{"compound": "Hf9In2Ga25", "space_group": "I4/mmm", "system": "far pair", "method": "r²SCAN", "density of states N(E) averaged over approximately E_F ± 0.4 eV [states/eV per atom]": 0.254, "E_int of the pair (< 0 for attraction) [eV]": 0.016}
{"compound": "UReB3", "space_group": "P63/mmc", "system": "Y substituting for U, 1 in 6", "method": "LDA+SOC", "density of states N(E) averaged over approximately E_F ± 0.4 eV [states/eV per atom]": 0.538}